DFT results

## CaSc2In2 (space group P4/mbm)
r2SCAN results
field gradient Vzz (Ca): 2.77 ×10²¹ V/m²
field gradient's asymmetry (Ca): 0.02
quadrupole coupling size (Ca): 2.73 MHz
highest NQR line (Ca): 0.585 MHz
field gradient Vzz (Sc): 2.74 ×10²¹ V/m²
field gradient's asymmetry (Sc): 0.82

## C₂H₁₂Cl₄N₄O₂OsS₂ (space group P4̄)
r2SCAN+rVV10 results
field gradient Vzz (S): 18.4 ×10²¹ V/m²
field gradient's asymmetry (S): 0.39
quadrupole coupling size (S): 30.8 MHz
highest NQR line (S): 15.8 MHz